Computed values

At the DFT (r2SCAN) level, the point defect Pd_{Cu} in Ag2CuSn in #123 (1/8 substitution) shows a DOS near E_F (about ±0.4 eV) of 0.292 states/eV per atom.
At the DFT (LDA) level, the (0001) facet of Pd2Se3 in #167 (10.9 Å thick) shows a DOS near E_F (about ±0.4 eV) of 0.515 states/eV per atom.
According to WC, BaLa3Ag4 in #123 has a DOS near E_F (about ±0.4 eV) of 1.015 states/eV per atom.
According to DFT (LDA), Ag3Pd2Sn in #5 has a DOS near E_F (about ±0.4 eV) of 0.371 states/eV per atom.
At the DFT (r2SCAN) level, the neutral point defect Vac_{Hf} (site 1 of 2) in Hf4Nb2C3N3 in #10 (supercell of 24 atoms) shows a DOS near E_F (about ±0.4 eV) of 0.261 states/eV per atom.
At the DFT-PBEsol level, the neutral point defect Vac_{Nb} in NbW2Mo5 in #139 (supercell of 32 atoms) shows a DOS near E_F (about ±0.4 eV) of 0.606 states/eV per atom.
At the optB86b-vdW level, the point defect Mo_{V} (site 3 of 3) in V3WAl2C2 in #156 (1/12 substitution) shows a DOS near E_F (about ±0.4 eV) of 0.579 states/eV per atom.
At the r²SCAN+D3(BJ) level, InGaSn2 in #123 (remark: doubtful: the k-mesh, or the interpolation on it, may be too coarse) shows a DOS near E_F (about ±0.4 eV) of 0.374 states/eV per atom.
According to hybrid DFT (HSE06), the point defect Cd_{Al} (site 1 of 3) in AgAl5 in #123 (1/20 substitution) has a DOS near E_F (about ±0.4 eV) of 0.344 states/eV per atom.
According to r²SCAN+D4+SOC, Au4Ag2LiCd2 in #8 has a DOS near E_F (about ±0.4 eV) of 0.264 states/eV per atom.
According to DFT (r2SCAN), Zr12NiSi11 in Imm2 has a DOS near E_F (about ±0.4 eV) of 0.420 states/eV per atom.
At the vdW-DF3-opt2 level, the neutral point defect Vac_{Sc} in Sc2IrCu in #225 (supercell of 32 atoms) shows a DOS near E_F (about ±0.4 eV) of 0.616 states/eV per atom.
At the HSE03 level, the point defect Cr_{Nb} in beta-W-type Nb3In (1/24 substitution) shows a DOS near E_F (about ±0.4 eV) of 0.878 states/eV per atom, a near-E_F spin polarization of -1.47 % and a maximum site-projected spin moment of 3.844 μB.
At the DFT (r2SCAN) level, V substituting for Ti (site 2 of 2) in TiTaRu2 in Cmmm (1 in 6) shows a DOS near E_F (about ±0.4 eV) of 0.829 states/eV per atom.
At the optB86b-vdW level, MnAl6 in #63 shows a DOS near E_F (about ±0.4 eV) of 0.341 states/eV per atom.
According to DFT-PBEsol, SrHg3 in #194 has a DOS near E_F (about ±0.4 eV) of 0.516 states/eV per atom.
At the DFT (r2SCAN) level, the point defect Y_{Sc} (next to 12 Ga) in Sc3Cu2Ga9 in #71 (11.1% Y substitution) shows a DOS near E_F (about ±0.4 eV) of 0.324 states/eV per atom.
At the hybrid DFT (HSE06) level, the point defect Au_{Co} in Co2ZrSi2 in #139 (1/10 substitution) shows a DOS near E_F (about ±0.4 eV) of 0.320 states/eV per atom.
At the DFT-PBEsol level, the neutral point defect Vac_{Sn} in AgSn4 in #12 (supercell of 30 atoms) shows a DOS near E_F (about ±0.4 eV) of 0.453 states/eV per atom.
At the DFT-PBEsol level, Sr4MgZn3 in #139 shows a DOS near E_F (about ±0.4 eV) of 0.747 states/eV per atom.
According to DFT-PBEsol, ZrWSi in #69 has a DOS near E_F (about ±0.4 eV) of 0.473 states/eV per atom.
At the hybrid DFT (HSE06) level, Ti2TaNbN4 in #139 shows a DOS near E_F (about ±0.4 eV) of 0.351 states/eV per atom.
According to MN15-L, CaIrO3 in #182 has a DOS near E_F (about ±0.4 eV) of 0.433 states/eV per atom.
At the DFT-PBEsol level, the point defect Al_{B} in MoB3 in #166 (1/24 substitution) shows a DOS near E_F (about ±0.4 eV) of 0.142 states/eV per atom.
According to BEEF-vdW, Au substituting for Ru in LaRu2Ga2 in I4/mmm (1 in 10) has a DOS near E_F (about ±0.4 eV) of 0.615 states/eV per atom.
At the r²SCAN+rVV10 level, Ta3W2Mo in #156 shows a DOS near E_F (about ±0.4 eV) of 0.706 states/eV per atom.
At the r²SCAN+D3(BJ)-ATM level, the neutral point defect Vac_{Si} (site 2 of 3) in Sr2Mg5Si3 in #99 (supercell of 30 atoms) shows a DOS near E_F (about ±0.4 eV) of 0.245 states/eV per atom.
According to DFT (LDA), TiNb2Mo4Al in R-3m has a DOS near E_F (about ±0.4 eV) of 0.977 states/eV per atom.
At the DFT (LDA) level, the point defect Hf_{La} in LaRuFeP2 in #119 (1/5 substitution) shows a DOS near E_F (about ±0.4 eV) of 0.587 states/eV per atom.
According to v2-sregTM, the neutral point defect Vac_{Mg} (site 1 of 4) in Mg9In2Al in #123 (supercell of 48 atoms) has a DOS near E_F (about ±0.4 eV) of 0.418 states/eV per atom.
At the vdW-DF3-opt1 level, ScPdIn5 in #123 shows a DOS near E_F (about ±0.4 eV) of 0.424 states/eV per atom.
At the BEEF-vdW level, BaLaFeBiO6 in Cm shows a DOS near E_F (about ±0.4 eV) of 0.164 states/eV per atom, a near-E_F spin polarization of 22.72 % and a maximum site-projected spin moment of 3.615 μB.